Simulation summary

CoFe5Pt4 (Pmmm, no. 47)
functional: vdW-DF2
density of states within about 0.2 eV of the Fermi level: 0.889 states/eV per atom
spin polarisation near the Fermi level: -25.08 %
largest spin moment on one atom: 2.713 μB